First-principles data

| formula | case | theory | remark | result |
|---|---|---|---|---|
| 2H-MoTe2:Sn (P63/mmc, [Sn] = 5.4×10²⁰ cm⁻³, 4.17% of Mo sites) | non-SOC calculation, bulk layered phase, ordered array of charge-neutral dopants, undoped lattice constants from r2SCAN+rVV10 | LAK on r2SCAN+rVV10 geometries | not checked against measurements; one dopant per cell can't show mixed charge states | number of free carriers per dopant atom in the host bands 0.00 |
| heavily doped InAs (F-43m) with 3.12% substitution of As by Sb ([Sb] = 5.6×10²⁰ cm⁻³) | neutral dopants in a periodic supercell, lattice constants fixed at the undoped r2SCAN+rVV10 values, without SOC | HSE06 on r2SCAN geometries | not checked against measurements | number of free carriers per dopant atom in the host bands 0.00; calculated undoped band-gap energy Eg0 0.381 eV; calculated gap between occupied and unoccupied bands of the doped supercell at the sampled k-points 0.391 eV |
| 2H-WSe2 (P63/mmc) with F on 2.08% of the Se sites (6.7×10²⁰ cm⁻³) | bulk layered crystal, periodic array of neutral dopants, at the undoped r2SCAN+rVV10 lattice, site symmetry m, no spin-orbit coupling | LAK on r2SCAN+rVV10 geometries | not checked against measurements; another form is close in energy, and other methods may prefer it; one dopant per cell can't show mixed charge states | number of free carriers per dopant atom in the host bands 0.00 |
| heavily doped GaAs (F-43m) with 3.12% substitution of As by Cl ([Cl] = 6.9×10²⁰ cm⁻³) | periodic impurities in the neutral charge state, lattice vectors from r2SCAN before doping, defect point group C2v, SOC off | TASK on r2SCAN geometries | not checked against measurements; one dopant per cell can't show mixed charge states | number of free carriers per dopant atom in the host bands 0.00 |
| MgZnO2 (Pmc21) with Sn on 3.12% of the Zn sites (6.6×10²⁰ cm⁻³) | ordered alloy, periodic array of neutral dopants, at the undoped r2SCAN lattice, no spin-orbit coupling | r²SCAN | not checked against measurements; one dopant per cell can't show mixed charge states | number of free carriers per dopant atom in the host bands 0.00 |
| AlP (F-43m) with O on 1.56% of the P sites (3.8×10²⁰ cm⁻³) | periodic array of neutral dopants, at the undoped r2SCAN lattice, site symmetry 3m, no spin-orbit coupling | TASK on r2SCAN geometries | not checked against measurements; one dopant per cell can't show mixed charge states | number of free carriers per dopant atom in the host bands 0.00 |
| heavily doped GaAs (F-43m) with 3.12% substitution of Ga by Ti ([Ti] = 6.9×10²⁰ cm⁻³) | neutral impurities periodically arranged on sites of -42m symmetry, undoped crystal's r2SCAN cell dimensions, no spin-orbit interaction | LAK on r2SCAN geometries | not checked against measurements; another form is close in energy, and other methods may prefer it; one dopant per cell can't show mixed charge states | number of free carriers per dopant atom in the host bands 0.00 |
| heavily doped InAs (F-43m) with 1.56% substitution of In by Al ([Al] = 2.8×10²⁰ cm⁻³) | neutral dopants in a periodic supercell, lattice constants fixed at the undoped r2SCAN+rVV10 values, without SOC | r²SCAN | not checked against measurements | number of free carriers per dopant atom in the host bands 0.00 |
| SiC (polytype 3C, space group F-43m, dopant V, Si-site dopant occupancy 3.12%, concentration 1.5×10²¹ cm⁻³) | neutral impurities periodically arranged on sites of -42m symmetry, undoped crystal's r2SCAN cell dimensions, no spin-orbit interaction | HSE06 on r2SCAN geometries | not checked against measurements; another form is close in energy, and other methods may prefer it; one dopant per cell can't show mixed charge states | number of free carriers per dopant atom in the host bands 0.00 |
| SnO2:Mn (P42/mnm, 4.17% of the Sn sublattice, [Mn] = 1.1×10²¹ cm⁻³) | periodic dopants in charge state q = 0, undoped lattice parameters from r2SCAN, w/o SOC | HSE06 on r2SCAN geometries | not checked against measurements; one dopant per cell can't show mixed charge states | number of free carriers per dopant atom in the host bands 0.00 |
| AlN (P63mc) with Si on 1.39% of the Al sites (6.7×10²⁰ cm⁻³) | periodic array of neutral dopants, at the undoped r2SCAN lattice, site symmetry m, no spin-orbit coupling | TASK on r2SCAN geometries | not checked against measurements; another form is close in energy, and other methods may prefer it; one dopant per cell can't show mixed charge states | number of free carriers per dopant atom in the host bands 0.00 |
| AlSb (F-43m) with O on 1.56% of the Sb sites (2.7×10²⁰ cm⁻³) | periodic array of neutral dopants, at the undoped r2SCAN+rVV10 lattice, site symmetry 3m, no spin-orbit coupling | LAK on r2SCAN geometries | not checked against measurements; one dopant per cell can't show mixed charge states | number of free carriers per dopant atom in the host bands 0.00 |
| 2H-MoS2 (P63/mmc) with Cl on 2.08% of the S sites (7.7×10²⁰ cm⁻³) | bulk layered crystal, periodic array of neutral dopants, at the undoped r2SCAN+rVV10 lattice, site symmetry m, no spin-orbit coupling | HSE06 on r2SCAN+rVV10 geometries | not checked against measurements; another form is close in energy, and other methods may prefer it; one dopant per cell can't show mixed charge states | number of free carriers per dopant atom in the host bands 0.00 |
| diamond (Fd-3m) with 1.56% of the C atoms replaced by Te (2.8×10²¹ cm⁻³) | neutral impurities periodically arranged on sites of 3m symmetry, undoped crystal's r2SCAN cell dimensions, no spin-orbit interaction | TASK on r2SCAN geometries | not checked against measurements; another form is close in energy, and other methods may prefer it; one dopant per cell can't show mixed charge states | number of free carriers per dopant atom in the host bands 0.00 |
| R3m-phase InGaZnO4 doped on the Ga site at Pb/(Pb + Ga) = 11.1 at.% (1.4×10²¹ Pb atoms/cm³) | crystalline, separate Ga and Zn layers, periodic dopants (q = 0), undoped r2SCAN cell, w/o SOC | HSE06 on r2SCAN geometries | not checked against measurements; one dopant per cell can't show mixed charge states | number of free carriers per dopant atom in the host bands 0.00 |
| 2H-WSe2:Fe (P63/mmc, [Fe] = 6.7×10²⁰ cm⁻³, 4.17% of W sites) | bulk layered compound, periodically repeated neutral dopant, undoped r2SCAN+rVV10 lattice parameters, site symmetry -6m2, scalar-relativistic | LAK on r2SCAN+rVV10 geometries | not checked against measurements; another form is close in energy, and other methods may prefer it; one dopant per cell can't show mixed charge states | number of free carriers per dopant atom in the host bands 0.00 |
| ZnTe (F-43m) with In on 3.12% of the Zn sites (5.6×10²⁰ cm⁻³) | periodic array of neutral dopants, at the undoped r2SCAN+rVV10 lattice, no spin-orbit coupling | LAK on r2SCAN geometries | not checked against measurements; one dopant per cell can't show mixed charge states | number of free carriers per dopant atom in the host bands 0.00 |
| monoclinic β-Ga2O3 (C2/m) with 8.33% of the Ga atoms replaced by P (3.2×10²¹ cm⁻³) | dopants: neutral and periodic, site neighbors: 4 O, lattice: undoped r2SCAN, site symmetry: m, SOC: off | TASK on r2SCAN geometries | not checked against measurements; another form is close in energy, and other methods may prefer it; one dopant per cell can't show mixed charge states | number of free carriers per dopant atom in the host bands 0.00 |
| cubic BN (F-43m) doped with Si on 1.56% of the N sites (1.3×10²¹ cm⁻³) | neutral impurities periodically arranged on sites of 3m symmetry, undoped crystal's r2SCAN cell dimensions, no spin-orbit interaction | LAK on r2SCAN geometries | not checked against measurements; another form is close in energy, and other methods may prefer it; one dopant per cell can't show mixed charge states | number of free carriers per dopant atom in the host bands 0.00 |
| Ia-3 phase of In2O3 with boron incorporated at 3.12% of its indium sites (9.5×10²⁰ dopants per cm³) | ordered array of neutral impurities, 6 nearest-neighbor O, pure host's r2SCAN lattice, local symmetry 1, spin-orbit coupling neglected | TASK on r2SCAN geometries | not checked against measurements; another form is close in energy, and other methods may prefer it | number of free carriers per dopant atom in the host bands 0.00 |
| P-4m2 phase of Si3Ge with oxygen substituted for 6.25% of its germanium atoms (7.5×10²⁰ dopants per cm³) | ordered alloy, periodic array of neutral dopants, at the undoped r2SCAN lattice, site symmetry mm2, no spin-orbit coupling | r²SCAN | not checked against measurements; one dopant per cell can't show mixed charge states | number of free carriers per dopant atom in the host bands 0.00 |
| 4H-SiC (P63mc) with Se on 1.56% of the C sites (7.6×10²⁰ cm⁻³) | periodic array of neutral dopants, site beside 4 Si (hexagonal), at the undoped r2SCAN lattice, site symmetry m, no spin-orbit coupling | HSE06 on r2SCAN geometries | not checked against measurements; another form is close in energy, and other methods may prefer it; one dopant per cell can't show mixed charge states | number of free carriers per dopant atom in the host bands 0.00 |
| 2H-MoS2:O (P63/mmc, [O] = 7.7×10²⁰ cm⁻³, 2.08% of S sites) | non-SOC calculation, bulk layered phase, ordered array of charge-neutral dopants, undoped lattice constants from r2SCAN+rVV10 | r2SCAN on r2SCAN+rVV10 geometries | not checked against measurements | number of free carriers per dopant atom in the host bands 0.00 |
| Zn2SnO4 (P4122) doped with 3.1×10^21 cm^-3 Ce on Sn sites (25% substitution) | periodic dopants in charge state q = 0, undoped lattice parameters from r2SCAN, w/o SOC | r²SCAN | not checked against measurements | number of free carriers per dopant atom in the host bands 0.00 |
| heavily doped InP (F-43m) with 1.56% substitution of In by C ([C] = 3.1×10²⁰ cm⁻³) | q = 0 dopants in a periodic supercell, undoped-host r2SCAN+rVV10 lattice parameters, 3m site symmetry, scalar-relativistic | LAK on r2SCAN geometries | not checked against measurements; another form is close in energy, and other methods may prefer it; one dopant per cell can't show mixed charge states | number of free carriers per dopant atom in the host bands 0.00 |
| diamond (Fd-3m) with 1.56% of the C atoms replaced by Si (2.8×10²¹ cm⁻³) | periodic dopants in charge state q = 0, undoped lattice parameters from r2SCAN, w/o SOC | TASK on r2SCAN geometries | not checked against measurements | number of free carriers per dopant atom in the host bands 0.00 |
| P-3m1 HfS2 doped with 3.1×10^20 cm^-3 Nb on Hf sites (2.08% substitution) | bulk layered crystal, periodic array of neutral dopants, at the undoped r2SCAN+rVV10 lattice, site symmetry 2/m, no spin-orbit coupling | r2SCAN on r2SCAN+rVV10 geometries | not checked against measurements; another form is close in energy, and other methods may prefer it; one dopant per cell can't show mixed charge states | number of free carriers per dopant atom in the host bands 0.00 |
| heavily doped BAs (F-43m) with 1.56% substitution of As by O ([O] = 5.7×10²⁰ cm⁻³) | periodic impurities in the neutral charge state, lattice vectors from r2SCAN before doping, defect point group C2v, SOC off | LAK on r2SCAN geometries | not checked against measurements; another form is close in energy, and other methods may prefer it; one dopant per cell can't show mixed charge states | number of free carriers per dopant atom in the host bands 0.00 |